At the DFT-r2SCAN level, W<sub>8</sub>Mo<sub>2</sub>Fe (C2/m, #12) shows an E<sub>form</sub> of 0.07 eV/atom.
At the DFT-r2SCAN level, In<sub>3</sub>Sn<sub>4</sub> (I4/mmm, #139) shows an E<sub>form</sub> of 0.14 eV/atom.
According to r2SCAN+U, CaVSi<sub>4</sub>O<sub>10</sub> (P4/ncc, #130) has an E<sub>form</sub> of -3.02 eV/atom.
According to r2SCAN+U, ScVF6 (Fm-3m) has an E<sub>form</sub> of -3.73 eV/atom.
According to r2SCAN+U+rVV10, FeZrBr<sub>7</sub> (Pc, #7) has an E<sub>form</sub> of -1.11 eV/atom.
At the DFT-r2SCAN level, AuIn5 (C2/m) shows an E<sub>form</sub> of -0.09 eV/atom.
According to DFT-r2SCAN, Ta<sub>5</sub>Nb<sub>2</sub>Co<sub>6</sub> (R-3m, #166) has an E<sub>form</sub> of -0.13 eV/atom.
At the DFT-r2SCAN level, Nb<sub>6</sub>FeCu (I4/mmm, #139) shows an E<sub>form</sub> of 0.09 eV/atom.
At the DFT-r2SCAN level, ScNiC<sub>2</sub> (Amm2, #38) shows an E<sub>form</sub> of -0.39 eV/atom.
At the DFT-r2SCAN level, U<sub>2</sub>Ni<sub>12</sub>P<sub>7</sub> (P-6, #174) shows an E<sub>form</sub> of -0.71 eV/atom.
At the DFT-r2SCAN level, CoPd3In2Se6 (P-3m1) shows an E<sub>form</sub> of -0.44 eV/atom.
At the DFT-r2SCAN level, Ca<sub>3</sub>Ni<sub>4</sub>Al<sub>7</sub> (C2/m, #12) shows an E<sub>form</sub> of -0.41 eV/atom.
At the r2SCAN+rVV10 level, CoAuSb<sub>6</sub> (C2/m, #12) shows an E<sub>form</sub> of -0.02 eV/atom.
According to DFT-r2SCAN, ZrTi<sub>2</sub>Si (Cmcm, #63) has an E<sub>form</sub> of -0.55 eV/atom.
According to r2SCAN+rVV10, Hg2I6Rb2U (C2/m, #12) has an E<sub>form</sub> of -1.04 eV/atom.
At the r2SCAN+rVV10 level, K<sub>2</sub>TlSnBr<sub>6</sub> (P2<sub>1</sub>/c, #14) shows an E<sub>form</sub> of -1.27 eV/atom.
At the DFT-r2SCAN level, Hf<sub>3</sub>Cu<sub>2</sub>In<sub>3</sub> (P-62m, #189) shows an E<sub>form</sub> of -0.24 eV/atom.
At the DFT-r2SCAN level, potassium cyanate (R3m, #160) shows an E<sub>form</sub> of -1.07 eV/atom.
At the DFT-r2SCAN level, Ba5Au2 (C2/c) shows an E<sub>form</sub> of -0.48 eV/atom.
At the r2SCAN+rVV10 level, yttrium monobromide (R-3m, #166) shows an E<sub>form</sub> of -1.47 eV/atom.
At the r2SCAN+rVV10 level, Ba2Pd3AuSb4 (P-4m2) shows an E<sub>form</sub> of -0.83 eV/atom.
According to DFT-r2SCAN, CsInHfF<sub>6</sub> (P312, #149) has an E<sub>form</sub> of -3.34 eV/atom.
At the DFT-r2SCAN level, YNi<sub>4</sub>CuSn<sub>2</sub> (R-3m, #166) shows an E<sub>form</sub> of -0.25 eV/atom.
At the r2SCAN+rVV10 level, C<sub>7</sub>H<sub>6</sub>Cl<sub>2</sub>N<sub>2</sub>S (P-1, #2) shows an E<sub>form</sub> of -0.10 eV/atom.
At the r2SCAN+U+rVV10 level, Cr<sub>3</sub>O<sub>8</sub> (C2/m, #12) shows an E<sub>form</sub> of -1.61 eV/atom.
According to r2SCAN+rVV10, La6BiSe4 (Cmcm) has an E<sub>form</sub> of -1.86 eV/atom.
At the DFT-r2SCAN level, K3NbO(AsO4)2 (Pnma) shows an E<sub>form</sub> of -2.06 eV/atom.
According to r2SCAN+rVV10, C<sub>12</sub>H<sub>8</sub>Cu<sub>3</sub>N<sub>14</sub>O<sub>6</sub> (P-1, #2) has an E<sub>form</sub> of 0.01 eV/atom.
At the DFT-r2SCAN level, Na<sub>4</sub>TlF<sub>5</sub> (C2/m, #12) shows an E<sub>form</sub> of -2.68 eV/atom.
According to r2SCAN+rVV10, KNaCe2S4 (Imma) has an E<sub>form</sub> of -2.09 eV/atom.
At the DFT-r2SCAN level, DyErAg<sub>2</sub>O<sub>4</sub> (P-3m1, #164) shows an E<sub>form</sub> of -2.52 eV/atom.
According to DFT-r2SCAN, MgAg<sub>8</sub>Ga<sub>4</sub> (C2/m, #12) has an E<sub>form</sub> of -0.01 eV/atom.